Simulation summary

formula, system, functional, remark, result
an Al vacancy near the interface of Si3N4 on the polar faces of Al0.25Ga0.75N, "3.2 Å into the Al0.25Ga0.75N from interface 1, the metal face, (0001), of Al0.25Ga0.75N against Si3N4, at a site bonded to 4 N", DFT-r2SCAN, one site in one model; shallow levels aren't counted; a nearby site is lower; a lower state of another sort isn't counted; the defect moves or rebonds away from this site, "stable defect charge at EF − EV = 0, with EV that of Al0.25Ga0.75N 0.00 e; stable defect charge state at EF = EC of Al0.25Ga0.75N -3 e"
adsorbate-free Rh (111) facet, "Cl atom (in Cl4W; bonded to W, and to Rh of the surface; one of 3 alike) of the adsorbed product of the step WCl5 → WCl4* + Cl*, coverage 1.01 × 10¹⁴ cm⁻²", RPBE ΔSCF on r2SCAN+rVV10 geometries, not checked against measurements; the product may have lower forms, Cl 2p3/2 binding energy shift relative to Cl bonded to H in gas-phase HCl (work function of the adsorbate-free surface added) -3.71 eV
clean wz-ZnO(10-10) surface, "ordered monolayer of the phosphonic acid C6H2F5O3P (R-PO(OH)2 → RPO3H* + H*, R = pentafluorophenyl, H* on a surface anion), packing density 3.98 molecules/nm², 2 per supercell", optB88-vdW on rev-vdW-DF2 geometries, "this kind of calculation missed its lab check; such changes were mostly too negative; protons moved, so the layer isn't quite the equation's product", "vacuum level shift ΔE_vac on coating, excluding band bending 1.13 eV"
substitutional lead at the Σ7 (321)[-111] symmetric tilt grain boundary of fcc Al, "one Pb per 0.30 nm² of grain boundary, 0 K tensile test along the boundary normal without Poisson contraction, 52-site bicrystal, smallest width 4.9 Å, boundary separation 14 Å, strain referenced to the pristine bicrystal length, tensile positive", RPBE, -, axial stress at an applied strain of 0% -2.1 GPa; axial stress at an applied strain of 3% 0.5 GPa; axial stress at an applied strain of 6% 2.0 GPa; axial stress at an applied strain of 9% 2.8 GPa; axial stress at an applied strain of 12% 4.4 GPa; axial stress at an applied strain of 15% 5.4 GPa